DFT results

* ZnSnAs2 in R3m, neutral As-on-Zn antisite, 28-atom cell, from the pure elements: optB88-vdW (remark: doubtful: it includes the strain energy of another functional's geometry) energy of formation 2.1 eV